Computed values

formula  space group  case  functional  longest distance from Au to its first shell of neighbours [Å]  strain normal to the (001) plane [%]
Cu-Fe-Co-Au compound CuFeCoAu  Pmm2  -1.6% equibiaxial strain in (001)  GGA-PBE  3.141  3.226